DFT results

strontium aluminum sulfide SrAl4S7 (Pmn21) by r2SCAN -> nearest neighbours (Al–S) 2.22 Å, nearest neighbours (Sr–S) 3.10 Å
Ni-Ru-Pt compound Ni2RuPt (I-4m2) by r2SCAN -> nearest neighbours (Ni–Pt) 2.58 Å, nearest neighbours (Ni–Ru) 2.58 Å